DFT results

silicon carbide (P6₃mc), substitutional C on the Si site at the Si-core vacancy-type Frank partial, 4H polytype, b = 1/4[0001], line direction ⟨11-20⟩, fault plane (0001), lowest-energy core found, one defect every 12.3 Å along the line by dielectric-dependent r2SCAN hybrid on r2SCAN geometries (remark: the same calculation in r2SCAN missed its lab check in Si) → segregation energy to the dislocation for charge state 0, sign chosen so that positive means attraction 1.79 eV
gallium arsenide (F-43m), Al_Ga substitutional defect at a 30° Shockley partial with Ga core, Burgers vector 1/6⟨112⟩, line along ⟨110⟩, glide plane (111), core structure: glide set, with its core atoms paired along the line, one defect per 16.0 Å of line by r2SCAN (remark: this method missed its lab check in Si) → segregation energy to the dislocation for charge state 0, sign chosen so that positive means attraction 0.04 eV
silicon (Fd-3m), Ta_Si at the 60° perfect dislocation, Burgers vector 1/2⟨110⟩, line along ⟨110⟩, glide plane (111), core structure: glide set, with a 5/7 ring and its core atoms paired along the line, one defect per 15.4 Å of line by r2SCAN (remark: this method missed its lab check) → defect–dislocation binding energy at EF = EV + 0.21 eV, positive for attraction 1.94 eV, defect–dislocation binding energy at EF = EV + 0.34 eV, positive for attraction 1.81 eV
indium phosphide (F-43m), In vacancy at the In core of the 60° perfect dislocation, Burgers vector 1/2⟨110⟩, line along ⟨110⟩, glide plane (111), core structure: glide set, with a 5/7 ring and a single period, one defect per 16.7 Å of line by r2SCAN (remark: this method missed its lab check in Si; a neighbour fills the vacancy at the core or in the bulk) → segregation energy to the dislocation for charge state 0, sign chosen so that positive means attraction 2.27 eV
gallium nitride (P6₃mc), Be substituting for Ga at a mixed (a+c) threading dislocation, b = 1/3⟨11-23⟩, line direction [0001], slip plane (1-100), lowest-energy core found, one defect every 10.4 Å along the line by HSE06 on r2SCAN geometries (remark: the same calculation in r2SCAN missed its lab check in Si; may not be converged with the cell's size; the clean core glided as it trapped holes) → defect–dislocation binding energy at EF = EV + 1 eV, positive for attraction 1.93 eV, defect–dislocation binding energy at EF = EV + 2.79 eV, positive for attraction 1.67 eV
GaP (F-43m), Ni on Ga's site at the P core of the 90° Shockley partial, Burgers vector 1/6⟨112⟩, line along ⟨110⟩, glide plane (111), core structure: glide set, with the double-period reconstruction, one defect per 15.4 Å of line by r2SCAN (remark: this method missed its lab check in Si; includes the potential of a charged line, which depends on the cell) → segregation energy from the bulk (charge state -1) to the dislocation core (charge state -2), Fermi level at mid-gap, sign chosen so that positive means attraction 1.23 eV, segregation energy to the dislocation for charge state -1, sign chosen so that positive means attraction 1.01 eV, segregation energy to the dislocation for charge state -2, sign chosen so that positive means attraction 1.61 eV
Ge (Fd-3m), Au on Ge's site at the Lomer edge dislocation, Burgers vector 1/2⟨110⟩, line along ⟨110⟩, glide plane (001), core structure: 5/7 ring, one defect per 16.1 Å of line by HSE06 on r2SCAN geometries (remark: the same calculation in r2SCAN missed its lab check in Si; may be much too strong, as the cell's other dislocations add to the shear; an electronic state is unsure; the crystal between the cell's cores is strongly sheared) → segregation energy to the dislocation for charge state -1, sign chosen so that positive means attraction 1.06 eV
aluminum arsenide (F-43m), Mn on Al's site at the As core of the perfect 60° dislocation, Burgers vector 1/2⟨110⟩, line along ⟨110⟩, glide plane (111), core structure: glide set, with a 5/7 ring and a single period, one defect per 16.1 Å of line by r2SCAN (remark: this method missed its lab check in Si) → segregation energy to the dislocation for charge state 0, sign chosen so that positive means attraction 0.91 eV
W (Im-3m), Ar on W's site at the 1/2⟨111⟩ 71° mixed dislocation, Burgers vector 1/2⟨111⟩, line along ⟨111⟩, glide plane (110), one defect per 8.2 Å of line by r2SCAN on PBEsol geometries (remark: this method missed its lab check) → defect–dislocation binding energy, positive for attraction 2.77 eV
zinc oxide (P6₃mc), Na substituting for Zn at a mixed (a+c) threading dislocation, b = 1/3⟨11-23⟩, line direction [0001], slip plane (1-100), lowest-energy core found, one defect every 10.4 Å along the line by r2SCAN (remark: this method missed its lab check in Si; may not be converged with the cell's size) → segregation energy to the dislocation for charge state -1, sign chosen so that positive means attraction 0.70 eV
CdTe (F-43m), Te vacancy at the Cd core of the 30° Shockley partial, Burgers vector 1/6⟨112⟩, line along ⟨110⟩, glide plane (111), core structure: glide set, unreconstructed, one defect per 18.5 Å of line by HSE06 on r2SCAN geometries (remark: the same calculation in r2SCAN missed its lab check in Si) → segregation energy from the bulk (charge state +2) to the dislocation core (charge state 0), Fermi level at mid-gap, sign chosen so that positive means attraction -0.06 eV, segregation energy to the dislocation for charge state +2, sign chosen so that positive means attraction -0.38 eV, segregation energy to the dislocation for charge state 0, sign chosen so that positive means attraction 0.67 eV